{"compound": "In3Sc2Sr", "space_group": "P4/mmm, No. 123", "method": "r²SCAN", "mean Bader atomic volume of strontium [Å³]": 21.0, "mean Bader atomic volume of scandium [Å³]": 13.7, "mean Bader atomic volume of indium [Å³]": 34.9}
{"compound": "γ-lithium thiophosphate", "method": "r²SCAN", "mean Bader atomic volume of lithium [Å³]": 3.7, "mean Bader atomic volume of phosphorus [Å³]": 10.3, "mean Bader atomic volume of sulfur [Å³]": 34.0}
{"compound": "CoCu3Y4", "space_group": "Pmm2, No. 25", "method": "r²SCAN", "intraband plasma frequency [eV]": 3.11, "RMS Fermi velocity [×10⁵ m/s]": 3.40, "electrical resistivity times electron MFP [×10⁻¹⁶ Ω m²]": 19.1, "minimum plasma frequency [eV]": 2.21, "largest principal value of ω_p [eV]": 3.59, "resistivity × MFP along the best axis [×10⁻¹⁶ Ω m²]": 14.1}
{"compound": "MgSn3Sr2Zn4", "space_group": "P-4m2, No. 115", "method": "r²SCAN", "average interband ε₂ between 800 and 2500 nm": 19}